Computed values

Q: What does HSE06 hybrid DFT give for FrRbKNaOBr2 [Imm2] (remark: doubtful: it includes the strain energy of another functional's geometry)?
A: The mixing energy relative to FrRbK2OBr2 and FrRbNa2OBr2 in the I4mm structure is -6.007 meV atom⁻¹.